First-principles data

formula	case	method	remark	Arrhenius activation energy of molecular desorption (250 °C) [eV]	log10 of the rate constant of molecular desorption in s⁻¹ (150 °C)	log10 of the rate constant of molecular desorption in s⁻¹ (250 °C)	log10 of the rate constant of molecular desorption in s⁻¹ (350 °C)
OH-terminated amorphous SiO₂ (4.1 OH nm⁻²)	trichloro(cyclopentadienyl)hafnium adsorbed on a full inhibitor layer of bis(dimethylamino)dimethylsilane (bound by SiMe2(NMe2)2 + H* → SiC4H12N* + C2H7N; 2.1 per nm²), 1.45 nm² supercell	transition-state theory on ωB97M-V//r2SCAN+rVV10	not checked against measurements; one patch of a glass that a learned potential made; the slab has a lower form; with estimated vibrations	0.76	8.7	10.5	11.6